Calculated properties

PBEsol predicts that W3Mo5 (space group C2) has a volume of 15.4 A^3/atom.
r2SCANh gives monoclinic PtPb₃Se₂Te₂ (space group Pm) a calculated min. direct gap of 0.897 eV.
HSE06@PBE predicts that trigonal ordered Mg₀.₇₅Zn₀.₂₅O (space group P3m1) has a calculated bandgap of 4.05 eV.
LDA gives hexagonal ordered Si₀.₅Ge₀.₅ (space group P6̄m2) (remark: doubtful: the gap is so narrow that the bands may be crossed or inverted) a calculated min. direct gap of 0.073 eV.
rev-vdW-DF2 predicts that PbGeCSi (space group P3m1) (at 3 GPa) has a volume of 19.5 A^3/atom.
PBE gives Au2Cu2SnSb (space group I4mm) a near-Fermi-level density of states (DOS, window half-width ≈ 0.2 eV) of 0.311 states/eV per atom.
r2SCAN predicts that monoclinic ordered Ta₀.₆Nb₀.₄C (space group C2/m) (+2% [010] uniaxial strain, lateral dimensions fixed) has an average nearest-neighbor distance of 2.227 Å, a shortest C–X distance (X in the first shell) of 2.213 Å and a distance from C to its farthest first-shell neighbor of 2.286 Å.
PET-OMat-S (machine-learned potential) predicts that rhombohedral MoCoAl₁₀ (space group R3̄) has a lowest q = 0 optical phonon frequency ν_opt (minus sign if imaginary) of 108.1 cm⁻¹.
PET-OMat-S (machine-learned potential) gives LiFe2AgO6 (space group R32) a volume of 10.5 A^3/atom.
rev-vdW-DF2 gives trigonal Ga₃Al₃N₄Sb₂ (space group P3m1) (pressure: 4 GPa) (remark: doubtful: the average over energy may be far from the value at the Fermi level itself, and can even change the other way) a near-Fermi-level density of states (DOS, window half-width ≈ 0.4 eV) of 0.221 states/eV per atom.
MACE-MPA-0 (machine-learned potential) predicts that orthorhombic CoCuSi₂ (space group Pmc2₁) (remark: without LO-TO splitting) has a maximum zone-center phonon frequency (no LO-TO splitting) of 343 cm⁻¹.
GW (G₀W₀@PBE) predicts that trigonal Zn₂GeSe₃ (space group P3m1) has a calculated bandgap of 1.59 eV.
PBE predicts that tetragonal Na₂TaBiO₆ (space group P4/mmm) (-1% [100] uniaxial strain) has a volume of 13.5 A^3/atom.
PBEsol predicts that hexagonal CuSe (under biaxial strain of +2.4% in the (0001) plane) has a near-Fermi-level density of states (DOS, window half-width ≈ 0.4 eV) of 0.362 states/eV per atom.
PBE+D3(BJ) predicts that hexagonal ReWS₂Se₂ (space group P6̄m2) (-1% [11̄00] uniaxial strain) has a lattice constant a of 3.130 Å, a c-axis lattice parameter of 12.66 Å, a ρ of 9.104 g/cm3, an average nearest-neighbor distance of 2.467 Å, a shortest W–X distance (X in the first shell) of 2.403 Å and a distance from W to its farthest first-shell neighbor of 2.409 Å.
PBEsol gives AuSbSe2 (space group P3m1) a volume of 28.5 A^3/atom.
PBE predicts that trigonal ordered W₀.₅Mo₀.₅Al₅ (space group P312) (pressure: 16 GPa) has a near-Fermi-level density of states (DOS, window half-width ≈ 0.4 eV) of 0.163 states/eV per atom.
MACE-MPA-0 (machine-learned potential) gives monoclinic ordered Ge₀.₅Si₀.₅O₂ (space group C2) (C2-ordered, unlike-pair fraction 38%) a total energy minus that of the C2 configuration in which 75% of pairs are unlike of -9.504 meV atom⁻¹.
r2SCAN gives monoclinic InScAl₂O₆ (space group P2₁/c) (under biaxial strain of -0.5% in the (001) plane) a calculated bandgap of 2.86 eV.
GFN1-xTB (tight binding) gives trigonal NbWSSe₃ (space group P3m1) (under biaxial strain of +1% in the (0001) plane) a near-Fermi-level density of states (DOS, window half-width ≈ 0.2 eV) of 0.810 states/eV per atom, a ΔE vs. the undeformed cell of 1.947 meV atom⁻¹ and an average of the two in-plane principal stresses (tension taken as positive) of 1.595 GPa.
r2SCAN+rVV10 gives trigonal ZrTe₂ (space group P3̄m1) (at the lattice parameters of RhTe₂) a near-Fermi-level density of states (DOS, window half-width ≈ 0.2 eV) of 0.334 states/eV per atom and an average v_F of 4.629 10⁵ m/s.
MACE-MPA-0 (machine-learned potential) predicts that orthorhombic GaAl₂AsSb₂ (space group Imm2) (pressure: 1.5 GPa) has a volume of 27.0 A^3/atom.
r2SCAN predicts that GeCPb6 (space group Cm) has a volume of 29.2 A^3/atom.
PBEsol gives orthorhombic Mg₂ZnO₃ (space group Immm) a calculated min. direct gap of 3.515 eV.